Task: estimate the r²SCAN+SOC result for a (11-20) slab of hexagonal Ag2PdSn (P-6m2, hexagonal) (4.5 Å slab) (remark: doubtful: it includes the strain energy of another functional's geometry).
Answer: surface energy γ 0.75 J m⁻²

Q: What does HSE give for Pd_Ti in rock-salt titanium mononitride (Fm-3m, cubic) (3.7% Pd doping) (remark: doubtful: the cells may differ in a second way, such as a distortion that only some of them made, so their differences needn't come from the stated change)?
A: The density of states within about 0.4 eV of the Fermi energy is 0.257 states/eV per atom.

Task: estimate the LDA result for rhombohedral SrCa3Hf4Sb8 (R-3m, rhombohedral).
Answer: density of states within about 0.4 eV of the Fermi energy 0.259 states/eV per atom

Task: estimate the GGA-PBEsol result for Ta_Ti in orthorhombic calcium titanium oxide (Pnma, orthorhombic) (on 1 of 8 sublattice sites).
Answer: ΔE_sub 0.75 eV

Task: estimate the PBEsol+SOC result for Mn_Au (next to 9 Au and 3 Sn) in rhombohedral Au5Sn (R32, rhombohedral) (on 1 of 20 sublattice sites) (remark: doubtful).
Answer: density of states within about 0.4 eV of the Fermi energy 0.317 states/eV per atom and total spin moment per cell 4.652 μ_B

Q: What does GGA-PBEsol give for the (100) surface of Li4CuNBr2 (Immm) (3.6 Å film)?
A: The ionization potential is 4.48 eV.

Task: estimate the PBEsol+D3(BJ) result for the (10-10) surface of CaSb (P63/mmc) (16.4 Å film) (remark: doubtful: it includes the strain energy of another functional's geometry).
Answer: surface energy γ 0.81 J m⁻²

Task: estimate the HSE06+D3(BJ) result for Pb substituting for Bi in ScBiSb2Te6 (R3m) (1 in 4).
Answer: theoretical widest band gap in the vicinity of the Fermi level 0.351 eV and theoretical electronic gap between occupied and empty levels 0.000 eV

Q: What does PET-OMAD-S (machine-learned potential) give for neutral Ge_Si (site 3 of 8) in monoclinic GeSi8C (Cm, monoclinic) (pure-element reservoirs, 60-atom supercell)?
A: The ΔE_f is 0.07 eV.

Q: What does r²SCAN give for a (101) slab of tetragonal Nb5S4 (I4/m, tetragonal) (9.3 Å slab)?
A: The density of states within about 0.2 eV of the Fermi energy is 0.588 states/eV per atom.

Q: What does PET-OMat-S (machine-learned potential) give for orthorhombic AgHgSCl (Pmma, orthorhombic)?
A: The θ_D^el is 113.3 K.

Q: What does HSE12s give for a (100) slab of tetragonal YIrSi3 (I4mm, tetragonal) (4.2 Å slab)?
A: The WF is 4.45 eV.

Q: What does r²SCAN+rVV10 give for tetragonal Co4Pt5Cu (P4/mmm, tetragonal) (remark: doubtful: it includes the strain energy of another functional's geometry)?
A: The heat of formation is -0.15 eV/atom.

Task: estimate the vdW-DF2 result for Au_Ag in tetragonal BaMg2AgZn (I4mm, tetragonal) (on 1 of 9 sublattice sites).
Answer: density of states within about 0.4 eV of the Fermi energy 0.642 states/eV per atom

Q: What does MACE-MPA-0 (machine-learned potential) give for a neutral O vacancy (site 2 of 5) in Lu2GeSiO7 (Cm) (33-atom cell, from the pure elements)?
A: The ΔE_f is 6.00 eV.

Q: What does r²SCAN give for a (11-20) slab of rhombohedral Ta2VC2 (R-3m, rhombohedral) (6.1 Å slab)?
A: The WF is 3.58 eV.